Calculated properties

- amorphous W-N-Al (21 at.% N and 5 at.% Al, balance W): r²SCAN (remark: a learned potential made the glass) Kubo-Greenwood resistivity at 300 K 187 μΩ cm
- Ti₃Ca₂ glass: r²SCAN (remark: a learned potential made the glass; the alloy has partly unmixed) Kubo-Greenwood resistivity at 300 K 198 μΩ cm
- W-Ti glass (49 at.% Ti, balance W): r²SCAN (remark: a learned potential made the glass; some cells are partly ordered) Kubo-Greenwood resistivity at 300 K 154 μΩ cm
- Cu-La-Ti glass (23 at.% La and 13 at.% Ti, balance Cu): r²SCAN (remark: a learned potential made the glass) Kubo-Greenwood resistivity at 300 K 159 μΩ cm
- Ni-Au-B glass (22 at.% Au and 17 at.% B, balance Ni): r²SCAN (remark: a learned potential made the glass; the alloy has partly unmixed) Kubo-Greenwood resistivity at 300 K 89.0 μΩ cm
- Ni₃Nb₂ glass: r²SCAN (remark: a learned potential made the glass) Kubo-Greenwood resistivity at 300 K 142 μΩ cm
- amorphous Ni-N-Si (31 at.% N and 14 at.% Si, balance Ni): r²SCAN (remark: a learned potential made the glass) Kubo-Greenwood resistivity at 300 K 277 μΩ cm
- Ni-Ta-P glass (28 at.% Ta and 16 at.% P, balance Ni): r²SCAN (remark: a learned potential made the glass) Kubo-Greenwood resistivity at 300 K 197 μΩ cm
- Ni-Pt-B glass (22 at.% Pt and 17 at.% B, balance Ni): r²SCAN (remark: a learned potential made the glass) Kubo-Greenwood resistivity at 300 K 90.7 μΩ cm
- Ni-Ir-Al-P glass (28 at.% Ir, 20 at.% Al and 16 at.% P, balance Ni): r²SCAN (remark: a learned potential made the glass) Kubo-Greenwood resistivity at 300 K 183 μΩ cm
- amorphous W68Zr32: r²SCAN (remark: a learned potential made the glass) Kubo-Greenwood resistivity at 300 K 155 μΩ cm
- Ni-P-Pt-Au glass (25 at.% P, 16 at.% Pt and 15 at.% Au, balance Ni): r²SCAN (remark: a learned potential made the glass) Kubo-Greenwood resistivity at 300 K 173 μΩ cm